DFT results

Crystal & Case & Method & Remark & Result \\
\hline
a-Si₃N₄ (F: 4.3 nm⁻², NH: 4.3 nm⁻²) & aniline adsorbed, at a gas pressure of 10 Pa, in a 1.16 nm² simulation cell & transition-state theory on r2SCAN+rVV10 & not checked against measurements; one patch of a glass that a learned potential made; the slab has a lower form & log10 of the equilibrium fractional coverage by the intact molecule, ignoring reactions (250 °C) -6.4 \\
amorphous SiO₂ surface with an OH density of 4.1 nm⁻² & bis(acetylacetonato)dicarbonylruthenium adsorbed on a full inhibitor layer of acetic acid (bound by AcOH + OH* → C2H3O2* + H2O; 3.4 per nm²), less one molecule per cell,, at a gas pressure of 10 Pa, in a 1.45 nm² simulation cell & transition-state theory on HSE06-D3(BJ)//r2SCAN+rVV10 & not checked against measurements; one patch of a glass that a learned potential made; the slab has a lower form; with estimated vibrations & log10 of the equilibrium fractional coverage by the intact molecule, ignoring reactions (250 °C) -5.4 \\
clean (0001) facet of Ru & (1-ethyl-1,4-cyclohexadiene)(ethylbenzene)ruthenium adsorbed on a full inhibitor layer of ethanol (bound by EtOH → C2H5O* + ½ H2; 5.7 per nm²), less one molecule per cell,, at a gas pressure of 10 Pa, in a 1.57 nm² simulation cell & transition-state theory on rev-vdW-DF2//r2SCAN+rVV10 & not checked against measurements; the inhibitors move aside, over an unknown barrier; with estimated vibrations & log10 of the equilibrium fractional coverage by the intact molecule, ignoring reactions (250 °C) -10.7 \\
bare W(110) & WOCl4 adsorbed on a full inhibitor layer of butanethiol (bound by BuSH → C4H9* + S* + ½ H2; 2.7 per nm²), 1.48 nm² cell, gas at 10 Pa & transition-state theory on r2SCAN+rVV10 & not checked against measurements; each molecule is taken to wait as the bound ion; the adsorbed precursor is ionized, so this holds only at about one per cell; with estimated vibrations & log10 of the equilibrium fractional coverage by the intact molecule, ignoring reactions (400 °C) -1.7 \\
amorphous Al₂O₃ surface with an OH density of 7.2 nm⁻² & Mo(CO)6 adsorbed on a full inhibitor layer of butanoic acid (bound by nPrCOOH + OH* → C4H7O2* + H2O; 4.5 per nm²), at a gas pressure of 10 Pa, in a 1.11 nm² simulation cell & transition-state theory on ωB97M-V//r2SCAN+rVV10 & not checked against measurements; one patch of a glass that a learned potential made; the slab has a lower form; with estimated vibrations & log10 of the equilibrium fractional coverage by the intact molecule, ignoring reactions (250 °C) -8.2 \\